First-principles data

With DFT (LDA), we obtain for Ta3Nb2Bi [Cmmm, orthorhombic] (remark: doubtful: it includes the strain energy of another functional's geometry) a Nb5Bi–Ta5Bi mixing energy (Cmmm endmembers as reference) of 10.69 meV atom⁻¹.